According to DFT (r2SCAN), Mg$_{3}$K$_{2}$F$_{8}$ (C2/m) has an E$_{form}$ of -3.56 eV per atom.

According to the RPA on the rivals' mixture (on r²SCAN's orbitals), CaBa$_{2}$O$_{3}$ (Fddd) has an energy above the mixture of competing phases (RPA) of 80 meV per atom.

At the r²SCAN+rVV10 level, the (100) surface of Sn3S4 (C2/m) (remark: perhaps lowered by a distortion) shows a surface energy γ of 0.26 J/m2.

According to r²SCAN+U, W$_{2}$ZnCuO$_{8}$ (P1) (remark: not an altermagnet) has a spin polarisation of the current along its most favourable direction of 0.00 %, a maximal altermagnetic spin-splitting energy of 0.00 eV and an average altermagnetic spin splitting of 0.000 eV.